DFT results

formula  symmetry  case  method  remark  result  measured
rock-salt indium nitride  -  -  PBEsol  -  E_f 0.14 eV/atom  InN (P63mc): formation enthalpy = -4.8 kcal/mol (298 K)
ZrSiO4  R-3m  -  PBEsol  doubtful: the cell is unstable against strain in DFT  elastic stiffness c11 265.0 GPa; elastic stiffness c12 243.7 GPa; elastic stiffness c13 232.3 GPa; elastic stiffness c33 329.1 GPa; elastic stiffness c44 206.9 GPa  -
tantalum (Ta)  Im-3m, no. 229  -  r2SCAN  -  electronic density of states near the Fermi level (within about 0.2 eV) 1.256 states/eV per atom; average electron speed at the Fermi level 6.172 10⁵ m/s  -
Mg3Sb2P4  P-43m, no. 215  +3.6% isotropic strain within the (001) plane  PBE  doubtful  energy difference ΔE with respect to the unstrained lattice 13.70 meV per atom  -
brannerite-type cadmium metavanadate  C2/m, no. 12  +3% isotropic strain within the (010) plane  PBEsol  -  hole effective mass (harmonic mean over directions) 1.248 m0; energy difference ΔE with respect to the unstrained lattice 6.489 meV per atom; avg. in-plane stress (+ = tension) 2.635 GPa  -
ZrTi2Mo2N5  C2/m, no. 12  -3% isotropic strain within the (001) plane  PET-OMat-S (machine-learned potential)  -  average volume per atom 10.0 Å3/atom  -
CoNi2Cu  P4mm, no. 99  -1% isotropic strain within the (001) plane  EAM (force field)  -  average volume per atom 11.1 Å3/atom  -
iron oxychloride (FeOCl)  P2/c, no. 13  +1% [100] uniaxial strain  rev-vdW-DF2  doubtful: the gap is so narrow that the bands may be crossed or inverted  computed bandgap energy 0.09 eV  unstrained FeOCl (Pmmn): band gap = 1.9 eV